Calculated properties

Formula  Symmetry  Case  Theory  Remark  Result
cadmium chloride (CdCl₂)  R3̄m  +2.4% axial strain in the [112̄0] direction  PET-MAD-S 1.6+D3(BJ) (machine-learned potential)  -  elastic strain energy 2.050 meV atom⁻¹; uniaxial stress (+ tensile, − compressive) 1.076 GPa
rock-salt lanthanum monosulfide  -  +2% (001) biaxial strain, out-of-plane dimension fixed  PET-OMAD-S (machine-learned potential)  -  elastic strain energy 16.53 meV atom⁻¹; average in-plane stress (σ_xx + σ_yy)/2 (tensile > 0) 4.617 GPa
titanium nitride (TiN)  -  -2% axial strain in the [111] direction  MEAM (force field)  -  elastic strain energy 5.628 meV atom⁻¹; uniaxial stress (+ tensile, − compressive) -9.447 GPa
zinc-blende ZnS  -  +0.8% equibiaxial strain in (001)  Stillinger-Weber (force field)  -  elastic strain energy 0.653 meV atom⁻¹; average in-plane stress (σ_xx + σ_yy)/2 (tensile > 0) 0.653 GPa
Si₂GeSn  Fmm2  -1% axial strain in the [010] direction  r2SCAN meta-GGA  -  elastic strain energy 0.690 meV atom⁻¹; uniaxial stress (+ tensile, − compressive) -0.815 GPa
CsCl-type RuGa  -  +2% (110) biaxial strain, out-of-plane dimension fixed  PET-MAD-S 1.6 (machine-learned potential)  -  elastic strain energy 13.41 meV atom⁻¹; average in-plane stress (σ_xx + σ_yy)/2 (tensile > 0) 7.596 GPa
AlB2-type vanadium diboride  P6/mmm  +4.5% [0001]/[112̄0] shear strain  MACE-MPA-0 (machine-learned potential)  -  elastic strain energy 12.74 meV atom⁻¹; shearing stress 11.62 GPa
argutite (germania)  -  -1.5% equibiaxial strain in (001)  MACE-MPA-0 (machine-learned potential)  -  elastic strain energy 4.756 meV atom⁻¹; average in-plane stress (σ_xx + σ_yy)/2 (tensile > 0) -5.432 GPa
AuIn₂  Fm3̄m  +2% equibiaxial strain in (111)  GGA-PBEsol  doubtful  elastic strain energy 5.544 meV atom⁻¹
calcium carbide-I  I4/mmm  +1.5% axial strain in the [110] direction  GGA-PBEsol  -  elastic strain energy 0.962 meV atom⁻¹; uniaxial stress (+ tensile, − compressive) 1.494 GPa
3C-SiC  F-43m  +1% biaxial strain in the (001) plane  Tersoff (force field)  -  elastic strain energy 2.671 meV atom⁻¹; average in-plane stress (σ_xx + σ_yy)/2 (tensile > 0) 4.090 GPa
Zn₂STe  P4̄m2  +1.5% equibiaxial strain in (001)  PBEsol+D3(BJ)+U  -  elastic strain energy 2.327 meV atom⁻¹; average in-plane stress (σ_xx + σ_yy)/2 (tensile > 0) 1.157 GPa
B₂PSb  R3m  -3% axial strain in the [0001] direction  MACE-MPA-0 (machine-learned potential)  -  elastic strain energy 8.786 meV atom⁻¹; uniaxial stress (+ tensile, − compressive) -6.191 GPa
Ti₂Cd  I4/mmm  +1.6% (001) biaxial strain, out-of-plane dimension fixed  MACE-MPA-0 (machine-learned potential)  -  elastic strain energy 6.078 meV atom⁻¹; average in-plane stress (σ_xx + σ_yy)/2 (tensile > 0) 3.179 GPa
cubic KTO  -  +1.5% equibiaxial strain in (001)  rev-vdW-DF2  -  elastic strain energy 8.439 meV atom⁻¹; average in-plane stress (σ_xx + σ_yy)/2 (tensile > 0) 6.764 GPa
MgZnO₂  P3m1  -1% equibiaxial strain in (0001)  rigid-ion Morse (force field)  -  elastic strain energy 1.180 meV atom⁻¹; average in-plane stress (σ_xx + σ_yy)/2 (tensile > 0) -1.650 GPa